- Sc₁₀Ti₄N₁₅ (scandium titanium nitride) (space group #12): r²SCAN calculated band gap 0.00 eV